Experimentally, unstrained HfO2 (tetragonal, P42/nmc) has a density of 10.01 g/cm³ (theoretical density).
Q: What does DFT-r2SCAN give for cotunnite HfO2 (-2% uniaxial strain along [010])?
A: The lattice constant a is 5.569 Å, the lattice constant b is 3.250 Å, the lattice constant c is 6.500 Å, the density is 11.88 g/cm³, the mean distance to the nearest neighbour is 2.138 Å and the shortest distance from Hf to its first shell of neighbours is 2.112 Å.